Simulation summary

With LDA, we obtain for Y4PS3 [Pm-3m] (remark: doubtful) an energy relative to the composition-weighted average of YS and YP in their Fm-3m forms of -40.93 meV atom⁻¹.